Simulation summary

According to r²SCAN+rVV10, CsTaVS5 [P-1] has an average electron effective mass of 2.90 m0.
According to r2SCAN, Y5Rh2Te [I4/mcm] has a spectral position of the reflectivity minimum of 400 nm and a reflectivity at the dip wavelength of 42 %.